Formula; Space group; Theory; Result
orthorhombic CoCeCsS3; Cmcm; r²SCAN+rVV10; "plasma frequency 0.60 eV; rms Fermi velocity 1.04 ×10⁵ m/s; resistivity times mean free path 147 ×10⁻¹⁶ Ω m²; lowest plasma frequency 0.07 eV; highest plasma frequency 0.97 eV; resistivity times mean free path along best axis 55.9 ×10⁻¹⁶ Ω m²"
triclinic PdAgNa2F6; P1; r2SCAN meta-GGA; "hole mass (at 6° from [1−11]) 0.99 m_e; hole mass (at 16° from [10−1]) 2.8 m_e; hole mass (at 12° from b) 3.2 m_e"
orthorhombic Cd2SeO3F2; Pnma; r²SCAN shifted to the HSE06 gap; "onset of direct absorption at 1 per μm 5.30 eV; calculated onset above band gap 0.27 eV; onset of direct absorption at 10 per μm 5.66 eV; direct absorption at 589 nm 0.00 per μm; efficiency of an ideal solar cell 0.5 μm thick by direct absorption 0.0 %"
Mg2Co3Si; R-3m; r2SCAN meta-GGA; "shear modulus 77.0 GPa; Young's modulus 193 GPa; Poisson ratio 0.25; density 5.30 g/cm³; hydrostatic bulk modulus 129 GPa; universal anisotropy index 0.41"